First-principles data

With AM05, we obtain for Ge-site S (site 5 of 5) in SiGe (space group Cm, #8) (1 in every 15 substituted) (remark: doubtful: it includes the strain energy of another functional's geometry) an energy of substitution of 1.44 eV.

Calculations on P-site Ge in Ga₂NP (space group R3m, #160) (1 in every 7 substituted) with PBEsol yield an energy of substitution of 1.65 eV.

With r²SCAN+rVV10, we obtain for Sn-site Cu in α-tin monoxide (space group P4/nmm, #129) (1 in every 16 substituted) an energy of substitution of 1.79 eV.

With PBE, we obtain for Zn substituting for Au in Au (space group I4/mmm) (under +1.6% of biaxial strain in the (001) plane, 1 in 27) (remark: doubtful: it includes the strain energy of another functional's geometry) an energy of substitution of -0.34 eV.

Calculations on Ag-site Pb in silver gallium telluride (space group I4̄2d, #122) (1 in every 8 substituted) with r2SCAN yield an energy of substitution of 1.28 eV.

With MACE-MPA-0 (machine-learned potential), we obtain for Ge substituting for As in Nb2CAs MAX phase (space group P63/mmc) (1 in 8) an energy of substitution of 0.38 eV.

With PBE, we obtain for In substituting for Ge in Co4GeSi3 (space group R3) (1 in 4) (remark: doubtful: it includes the strain energy of another functional's geometry) an energy of substitution of 1.57 eV.

Calculations on As substituting for Sn (site 1 of 3) in Au2CuSn3 (space group P-3m1) (1 in 18) with PBE (remark: doubtful: it includes the strain energy of another functional's geometry) yield an energy of substitution of 0.45 eV.

Calculations on Sr-site La in cubic strontium titanate (1 in every 8 substituted) with MACE-MPA-0 (machine-learned potential) yield an energy of substitution of -1.46 eV.

Calculations on O-site F (next to 3 Mg and 1 Zn) in MgZn₂O₃ (space group P3m1, #156) (1 in every 12 substituted) with SevenNet-l3i5 (machine-learned potential) yield an energy of substitution of -0.10 eV.

With vdW-DF-cx, we obtain for S-site I in Mo₂SSe₃ (space group P3m1, #156) (1 in every 4 substituted) (remark: doubtful: it includes the strain energy of another functional's geometry) an energy of substitution of 1.80 eV.

Calculations on Ag-site Li in AgCuAl₃ (space group P3m1, #156) (1 in every 6 substituted) with PBEsol (remark: doubtful) yield an energy of substitution of 0.04 eV.

Calculations on Ga-site Cd (site 1 of 6) in Ga₂PAs (space group P3m1, #156) (1 in every 18 substituted) with PBEsol yield an energy of substitution of 1.17 eV.

Calculations on Si-site In in trimolybdenum silicide (space group Fm3̄m, #225) (1 in every 8 substituted) with r2SCAN yield an energy of substitution of 2.00 eV.

Calculations on Ta-site Ti in Ta₃CN₂ (space group R32, #155) (1 in every 12 substituted) with LDA (remark: doubtful: it includes the strain energy of another functional's geometry) yield an energy of substitution of -0.11 eV.

Calculations on Te-site S (next to 1 Te) in BaThTe₄ (space group C2/m, #12) (1 in every 24 substituted) with r2SCAN yield an energy of substitution of -0.25 eV.